We ran hybrid DFT (HSE06) on NbMo4WCN5 [Pm] and found that its mean density of states in a window of roughly ±0.4 eV centred on E_F is 0.342 states/eV per atom and its mixing enthalpy with respect to Pm NbW5CN5 and Pm NbMo5CN5 is -11.68 meV atom⁻¹. When InGa3PSb3 [P1] is calculated with DFT (PBEsol), the mean density of states in a window of roughly ±0.4 eV centred on E_F is 0.080 states/eV per atom. When TiNi2 [P63/mmc] is calculated with SOGGA, the mean density of states in a window of roughly ±0.4 eV centred on E_F is 1.338 states/eV per atom. We ran DFT (r2SCAN) on neutral hafnium on the niobium site (site 1 of 3) in HfNb5C4 [P-1] (supercell size: 30 atoms) and found that its mean density of states in a window of roughly ±0.4 eV centred on E_F is 0.416 states/eV per atom. When Ta substituting for Rh in NbRh [P4/mmm] (1 in 16) is calculated with HSEsol, the mean density of states in a window of roughly ±0.4 eV centred on E_F is 0.551 states/eV per atom. When indium substituting for manganese (12-fold site) in antiperovskite Mn4N (1 in every 32 substituted) is calculated with DFT (LDA), the mean density of states in a window of roughly ±0.4 eV centred on E_F is 1.018 states/eV per atom, the spin polarisation in the vicinity of the Fermi level is 0.18 %, the net μ_spin per cell is 95.05 Bohr magnetons and the highest spin moment of any atom is 3.916 Bohr magnetons. When a neutral missing copper atom (site 7 of 7) in Cu14AlSn [Amm2] (supercell size: 48 atoms) is calculated with HISS, the mean density of states in a window of roughly ±0.4 eV centred on E_F is 0.218 states/eV per atom. When Sc4Ru7Ge6 [Im-3m] is calculated with MVS, the mean density of states in a window of roughly ±0.4 eV centred on E_F is 0.705 states/eV per atom. We ran r2SCAN+D3(BJ)+SOC on potassium substituting for strontium in SrAgCu2Sb2 [P-3m1] (1 in every 4 substituted) and found that its mean density of states in a window of roughly ±0.4 eV centred on E_F is 0.382 states/eV per atom. When Ag3BiO4 [P-43n] is calculated with r2SCAN+D4, the mean density of states in a window of roughly ±0.4 eV centred on E_F is 0.443 states/eV per atom. We ran r2SCAN-L on strontium substituting for rhodium in WRh3 [P6_3/mmc] (dopant: Sr, 8.33%) and found that its mean density of states in a window of roughly ±0.4 eV centred on E_F is 0.791 states/eV per atom. When CuIn [P63/mmc] is calculated with hybrid DFT (HSE06) (remark: doubtful), the mean density of states in a window of roughly ±0.4 eV centred on E_F is 0.341 states/eV per atom.